Computed values

At the transition-state theory on r2SCAN+rVV10 level, the reaction Ru(tmm)(CO)3 → Ru(tmm)(CO)2* + CO* (Ru(tmm)(CO)3 = tricarbonyl(trimethylenemethane)ruthenium) at a full inhibitor layer of ethanethiol (bound by EtSH → C2H5S* + ½ H2; 5.0 per nm²) on clean TiN (100) facet (1.78 nm² supercell, gas pressure 10 Pa) (remark: not checked against measurements; a higher saddle may lie on the way; from a constrained structure, not a true saddle; its electronic state is in doubt; with estimated vibrations) shows a lg(A/s⁻¹) for the forward reaction of the adsorbed reactant, T = 250 °C of 11.3 and a common logarithm of the forward reaction rate coefficient (per second, from the adsorbed state) at 250 °C of -5.9.

According to transition-state theory on r2SCAN+rVV10, the ligand transfer F* + SiCl4 → Cl* + SiFCl3, which hands Cl to a top Hf atom (originally bonded to 5 F and 3 O; already with 2 Cl in place of as many F; already 2.8 Å from its original site) on fluorinated m-HfO₂(1̄11) with 18.3 F/nm² (in-plane supercell area: 1.31 nm2) (remark: this method missed its lab check on barriers; a higher saddle may lie on the way; the barrier may be largely the molecule's release from another site; the starting surface has a lower form; the surface is metastable, as it has a lower form) has a lg(r/s⁻¹) per free surface site at 150 °C, starting from the gas at a pressure of 1 Torr of -5.9, a lg(r/s⁻¹) per free surface site at 250 °C, starting from the gas at a pressure of 1 Torr of -4.7, a lg(r/s⁻¹) per free surface site at 350 °C, starting from the gas at a pressure of 1 Torr of -3.8, a log10 of the rate coefficient in s⁻¹ for crossing the activation barrier from the adsorbed state, 150 °C of -1.3, a log10 of the rate coefficient in s⁻¹ for crossing the activation barrier from the adsorbed state, 250 °C of 1.2 and a log10 of the rate coefficient in s⁻¹ for crossing the activation barrier from the adsorbed state, 350 °C of 2.9.

At the scalar-relativistic CCSD(T) level, a pair of neutral Mg and P atoms in vacuum (lowest electronic state obtained, classical binary collision, repulsive part of the potential only, energy in the centre-of-mass frame) (remark: not checked against measurements; less sure, as one determinant describes the pair poorly) shows a momentum transfer cross-section σmt at a collision energy of 100 eV of 2.61 Å², a momentum transfer cross-section σmt at a collision energy of 300 eV of 1.40 Å², a momentum transfer cross-section σmt at a collision energy of 1000 eV of 0.637 Å² and a momentum transfer cross-section σmt at a collision energy of 3000 eV of 0.251 Å².

According to rev-vdW-DF2//r2SCAN+rVV10, the reaction O-H* + Mn(EtCp)2 → O-Mn(EtCp)* + EtCpH (first ligand exchange) on α-cristobalite SiO2(101) with 4.9 single silanols per nm² (1.63 nm² cell) (remark: not checked against measurements; the gas's spin state is unsure) has a reactant adsorption energy (negative if bound) of -2.03 eV, a ΔE_rxn from the separated reactants to the separated products of -0.27 eV, a reaction energy from separated reactants to separated products, best site found of -0.69 eV and a reaction energy from separated reactants to adsorbed products, before desorption of -1.21 eV.

According to DFT-r2SCAN, an As dangling bond (backed by two Ga) with added H near the interface of Al2O3 on As-terminated GaAs(001) (top interface Al₂O₃/GaAs(001) with As termination, no. 1, 0.7 Å on the GaAs side) (remark: one site in one model; shallow levels aren't counted; a lower structure may be missing) has a sole stable charge state within the GaAs band gap of 0.00 e.

At the DFT-r2SCAN level, Al₀.₇₅Sc₀.₂₅N:Hf with compensating cation vacancies, layered hexagonal with the layers fixed flat, cation-site fractions 18.8% Hf and 6.25% vacant (fully relaxed Al₂₄Sc₁₂Hf₉N₄₈ supercell, one special quasi-random structure) (remark: not checked against measurements) shows an energy difference from the wurtzite phase, E − E_wurtzite of 25.4 meV per formula unit.

According to HSE06-D3(BJ)//r2SCAN+rVV10, the reaction Hf(NMe2)2* + 2 F* → Hf vacancy + HfF2(NMe2)2(g) at a top Hf atom (originally bonded to 6 F) on (100) HfF₄ surface (in-plane supercell area: 1.52 nm2) (remark: not checked against measurements; a state may be metastable) has a ΔE_des of the etch product of 3.75 eV.

According to transition-state theory on rev-vdW-DF2//r2SCAN+rVV10, the reaction MoO2Cl2 → MoO2Cl* + Cl* at a full inhibitor layer of acetylacetone (enol) (bound by Hacac → C5H7O2* + ½ H2; 3.3 per nm²) on clean Mo(110) (1.54 nm² supercell, gas pressure 10 Pa) (remark: not checked against measurements; an unconfirmed saddle; the adsorbed precursor is ionized, so this holds only at about one per cell; with estimated vibrations) has a common logarithm of the forward reaction rate coefficient (per second, from the adsorbed state) at 400 °C of 1.3.

According to rev-vdW-DF2, CH3CH(CH2)CH3 adsorbed on Al/Sc-terminated Al3Sc(111) precovered with 13.8 Al per nm² (1.16 nm² cell) (remark: this method missed its lab check on clean surfaces) has a ΔEf [CH₄(g)/H₂(g) reference] of 2.20 eV and an adsorption energy relative to that on the clean surface (positive = destabilized) of 0.15 eV.

At the DFT-PBEsol level, Hf₀.₅Zr₀.₅O₂ (polar orthorhombic Pca2₁) doped with Sc on 12.5% of the cation sublattice and charge-balanced by vacancies on 3.12% of O sites ((111) film, -2% biaxial strain, Hf₁₄Zr₁₄Sc₄O₆₂ SQS cell, single domain, axis 1 = long axis, axis 3 ∥ P (fluorite reference)) (remark: not checked against measurements; the polar phase is strongly distorted; functionals disagree widely) shows a piezoelectric stress coefficient e33 of -0.33 C/m².

According to r2SCAN+rVV10, Ba-substituted perovskite SrTiO₃ (1 Ba on Sr sites per 4 formula units) ((111) film at +2% biaxial strain, space group Pm, pseudocubic axes a ≤ b ≤ c) (remark: not checked against measurements; for one orientation of the dopants) has a unit-cell dimension a of 3.962 Å, a lattice constant b of 3.969 Å, a c of 3.969 Å, a V/f.u. of 62.36 Å^3, a ⟨B–X–B⟩ angle (B = octahedral cation, X = bridging anion) of 172.4 degrees and a largest departure of a unit-cell angle from 90° of 1.1 degrees.

At the r2SCAN+rVV10 level, one Cr atom on free-standing monolayer 1H-MoS2 with a 21.8° tilt boundary of pentagons and heptagons, with Mo-Mo bonds (where it lands, in a periodic sheet of 120 atoms) (remark: the cell has a second, opposite boundary) shows a highest occupied level relative to vacuum on the atom side of -5.38 eV and a lowest unoccupied eigenvalue aligned to the electrostatic vacuum potential on the atom's side of -5.25 eV.

At the DFT (LDA) level, Zn and Hf co-doped wurtzite GaN (8.33% and 8.33% of cation sites, respectively) (cell and ions relaxed to zero stress, one Ga₄₀Zn₄Hf₄N₄₈ SQS cell, single ferroelectric domain) (remark: not checked against measurements) shows a piezoelectric stress coefficient e33 of 1.22 C/m², a piezoelectric stress coefficient e31 of -0.53 C/m², a piezoelectric stress coefficient e15 of -0.30 C/m² and an e31,f of -0.94 C/m².

At the r2SCAN+rVV10 level, a (100)-cut slab of θ-Al₂O₃ (C2/m) with 8 cationic layers and vacuum on both sides (indices in the a, b, c = 11.8, 2.9, 5.6 Å setting, adsorbate-free) (remark: not checked against measurements) shows an effective coordination number (ECoN) of cation layer 1, counted from the surface (average of the two surfaces) of 4.5, an effective coordination number (ECoN) of cation layer 2, counted from the surface (average of the two surfaces) of 4.9, an effective coordination number (ECoN) of cation layer 3, counted from the surface (average of the two surfaces) of 4.9 and an effective coordination number (ECoN) of cation layer 4, counted from the surface (average of the two surfaces) of 4.9.

At the detailed balance with unit sticking on rev-vdW-DF2 level, AlH₂(Me-amd) on NiAl(110) terminated by both Al and Ni (Me-amd: N,N'-dimethylacetamidinate) (remark: this method missed its lab check on binding energies) shows a log10(kd/s⁻¹) for desorption at 200 °C of -4.7, a log10(kd/s⁻¹) for desorption at 300 °C of -0.9 and a log10(kd/s⁻¹) for desorption at 400 °C of 1.8.

According to DFT-PBEsol, orthorhombic elemental iodine in Immm (r²SCAN geometry, a < b < c setting) (remark: without dispersion, so weakly bound layers or chains may lie too far apart; the lattice has imaginary phonons at 295 K in one or more functionals) has a ρ₀λ product along a (constant mean free path approximation) of 7.56 ×10⁻¹⁶ Ω m², a b-axis ρ₀λ figure of merit in the constant-mean-free-path approximation of 19.2 ×10⁻¹⁶ Ω m², a ρλ along the c axis at constant λ of 1980 ×10⁻¹⁶ Ω m² and a ρλ product (constant mean free path, from the direction-averaged conductivity) of 16.2 ×10⁻¹⁶ Ω m².

At the PBEsol on r2SCAN geometries level, Sn migration by the vacancy mechanism in RuAl in Pm-3m (on Ru's site, paired with a vacancy of Ru, rich limits set by the pure elements or spontaneous vacancies, ignoring other compounds) (remark: the same calculation in r2SCAN missed its lab check; may not be converged with the cell's size; an upper bound; diffusion in real samples may be far faster) shows an activation energy for diffusion including vacancy formation in the ruthenium-rich limit of 4.07 eV and an activation energy for diffusion including vacancy formation in the aluminum-rich limit of 2.82 eV.

According to LAK on r2SCAN geometries, an O atom (bonded to 1 Ga and 2 Zn; 3.78 Å from the defect) at an O vacancy (charge +2; the missing O was bonded to 2 In and 1 Zn; nearest metals Zn at 2.0 Å, In at 2.5 Å, In at 2.6 Å, Zn at 2.8 Å and Zn at 3.0 Å) in amorphous phase of InGaZnO₄ (270 K/ps quench) (remark: such values missed their lab check; a learned potential made the glass; includes a lasting rearrangement of the glass) has an electric quadrupole coupling constant C_Q of the O-17 nucleus of -3.44 MHz.

At the ωB97X-D3(BJ) level, gaseous HfBr3 (name: hafnium tribromide) shows a Hf Hirshfeld charge of 0.48 e, a Hirshfeld net atomic charge on each bromine of -0.16 e, a Hirshfeld spin density on Hf of 0.95 and a Hirshfeld spin population ρ_spin of each Br of 0.02.

According to ωB97M-V/SMD//B3LYP-D4, the aqueous cleavage of the Ge-O bond of GeF3-OSiH3 (a cluster model of SiGe's oxide) by HF with H3O⁺ (3 further explicit waters, etchant at 1 mol/L, its parts already together, associative path) (remark: this method missed its lab check) has a ΔE_elec of the product complex vs. separated reactants of -104.9 kJ/mol.

At the spin-polarized r2SCAN+rVV10 on geometries relaxed without spin level, a short-circuited TiN(111)/HfO₂(001)/TiN(111) capacitor with a polar Pca2_1 film and Ti-terminated electrodes (abrupt monodomain MFM stack, ferroelectric of 8 cation layers, rs-TiN strained to its lattice, P with respect to cubic fluorite) (remark: the same calculation in r2SCAN+rVV10 missed its lab check; includes any change in the interface's bonding) shows an n-type SBH difference between polarization states (away from minus toward the electrode) of -0.02 eV.

According to DD-RSH-CAM, the point defect Ca_Si in 3C-carborundum in F4̄3m (remark: a charge may not be stable) has a PL band width W(300 K) for hole capture by the -1 state of 0.42 eV.

At the binary-encounter-Bethe (BEB) theory on Hartree-Fock orbitals with an ωB97M-V threshold level, gaseous ZnPh2 (name: diphenylzinc) (remark: not checked against measurements) shows a total electron impact ionisation cross-section at 10 eV of 0.831 Å², a total electron impact ionisation cross-section at 12 eV of 2.56 Å², a total electron impact ionisation cross-section at 15 eV of 5.53 Å², a total electron impact ionisation cross-section at 20 eV of 11.1 Å², a total electron impact ionisation cross-section at 30 eV of 19.4 Å² and a total electron impact ionisation cross-section at 50 eV of 26.4 Å².

According to RPBE//rev-vdW-DF2, SiCl(CH3)3 adsorbed on Co(0001) (remark: the same calculation in rev-vdW-DF2 missed its lab check) has a chemisorption or physisorption energy (negative if bound) of 0.33 eV and a formation energy relative to CH₄(g), SiH₄(g), HCl(g) and H₂(g) of 0.42 eV.

According to ωB97M-V/C-PCM//B3LYP-D4, the aqueous cleavage of the Si-Si bond of Si(SiH3)F2-SiH3 (a cluster model of silicon) by water (helped by ethylenediamine) (3 further explicit waters, etchant at 1 mol/L, associative path) (remark: this method missed its lab check; in ωB97M-V/SMD it lies below a neighboring minimum, so is no barrier from that side) has a TS2 free energy referenced to the free reactants (H-transfer step, T = 25 °C) of -6.1 kJ/mol.

According to HISS, the point defect V_P in zinc-blende indium(III) phosphide (spin state with total moment 1 μB for defect charge +2 and 0 μB for defect charge +1) (remark: one charge is never the lowest (negative U); such values missed their lab check) has an E_rel (q = +1, from the q = +2 geometry) of 0.64 eV.

According to DFT-r2SCAN, Pb-doped SiGe (F-43m, 6.25% of Ge sites substituted, 1.5×10²¹ cm⁻³) (chemically ordered alloy, periodic neutral impurities, r2SCAN lattice of the undoped host, spin-orbit coupling neglected) (remark: not checked against measurements) has a number of itinerant carriers in the host bands per dopant of 0.00.

According to DFT-r2SCAN, an O atom (bonded to 1 In and 3 Zn; 3.06 Å from the defect) (the higher in shift of 2 such) at an O vacancy (charge +2; the missing O was bonded to 1 In and 3 Zn; nearest metals In at 2.1 Å, Zn at 2.3 Å, Zn at 2.7 Å, Zn at 3.1 Å and Zn at 3.2 Å) in a-InZnO (In:Zn = 1:3) (remark: not checked against measurements; a learned potential made the glass; without the cell's charged background, about 0.2 eV higher per unit of positive charge; with the core hole its sign may differ) has a ΔEB(O 1s, initial state) with respect to the pristine-film O average of 0.68 eV and an initial-state chemical shift of the O 1s XPS binding energy from the same atom's defect-free value of 0.26 eV.

According to DFT (LDA), antipolar orthorhombic (Pbca) ZrO2 with Fe on 18.8% of the cation sites and compensating vacancies on 4.69% of the O sites (stress-free, one quasi-random Zr26Fe6O61 cell) (remark: not checked against measurements) has a shortest edge length of the pseudo-cubic unit cell of 4.965 Å, an intermediate pseudocubic lattice parameter of 5.016 Å and a longest pseudocubic lattice parameter of 5.163 Å.

According to r2SCAN-D4/SMD//B3LYP-D4, Si–O bond cleavage in SiH(OSiH₃)₂–OSiH₃ (HSQ cluster model) by HF₂⁻ in aqueous solution (3 further explicit waters, etchant at 1 mol/L) (remark: this method missed its lab check) has a free energy of the pre-reaction complex with respect to the isolated reactants at 25 °C of 34.4 kJ/mol and a free energy of the product complex with respect to the isolated reactants at 25 °C of 10.6 kJ/mol.

At the scalar-relativistic ωB97M-V level, a pair of neutral C and Ni atoms in vacuum (lowest potential curve found, separated-atom asymptote set to zero) (remark: not checked against measurements) shows a V(r = 0.35 Å) of 946.1 eV, a V(r = 0.4 Å) of 677.1 eV, a V(r = 0.45 Å) of 489.4 eV, a V(r = 0.5 Å) of 352.8 eV, a V(r = 0.6 Å) of 180.3 eV and a V(r = 0.7 Å) of 94.36 eV.

According to harmonic transition-state theory on r2SCAN+rVV10//rev-vdW-DF2, adsorbed TiHBr₃ + adsorbed H → adsorbed TiBr₃ + adsorbed H₂ on Al-terminated Al₃Ti(110) (remark: the same calculation in rev-vdW-DF2 missed its lab check on barriers; the saddle is only one stage's, and another may be higher; DFT didn't follow the whole path) has a log10 of the forward rate constant in s⁻¹ at 200 °C, per site at unit coverages of 4.0, a log10 of the forward rate constant in s⁻¹ at 300 °C, per site at unit coverages of 5.6 and a log10 of the forward rate constant in s⁻¹ at 400 °C, per site at unit coverages of 6.8.